Calculations on a gain peak (mostly the O-H stretch of hydrogen-bonded OH bonded to Si; the lower in wavenumber of 2 such) in the infrared difference spectrum (after less before, reacting groups only, field normal to the surface, 20 cm-1 line width) of the step Si-O-H* + HfCl4 → Si-O-HfCl3* + HCl (earlier: SiCl4 binds at O-H and loses Cl as HCl, then H2O replaces the grafted group's Cl with OH, releasing HCl (three times)) on α-cristobalite SiO2(101) with 4.9 single silanols per nm² (1.6 nm² cell) with r2SCAN+rVV10 (remark: such values missed their lab check in r2SCAN+rVV10; the product may have lower forms) yield a harm. freq. of 3368 1/cm.

With DD-PBE0 on HSE06 geometries, we obtain for a complex of a vanadium dopant on a Si site and H at an interstitial site in 4H-SiC (4H polytype, charge +1, spin 1/2, on the quasi-cubic site of Si, about C1 symmetry, nucleus: Si with 4 C at 1.85 to 1.95 Å and 1 V at 2.58 Å, 2.58 Å from the atom with the most spin) (remark: the isotropic part lacks core polarization) a ²⁹Si isotropic hyperfine coupling constant of -15.0 MHz and a silicon-29 dipolar hyperfine coupling constant (A∥ − A_iso)/2 of -0.50 MHz.